First-principles data

## (110)-oriented Ag8Sc surface (I4/mmm), slab thickness = 12.2 Å
BLYP results
electronic DOS in a window of about ±0.2 eV centered on the Fermi energy: 0.486 states/eV per atom

## PtAg5, (10-10) film, about 13 Å thick ({11-20} on the underlying hexagonal axes), with Cu for the outermost Ag
HISS results
electronic DOS in a window of about ±0.2 eV centered on the Fermi energy: 0.226 states/eV per atom